First-principles data

lanthanum diselenide in C2/m, monoclinic | DFT (r2SCAN) | mean atomic volume: 29.8 Å3/atom
Be1 Mg3 S2 Se1 Te1 in Cm, monoclinic | DFT (r2SCAN) | mean atomic volume: 23.7 Å3/atom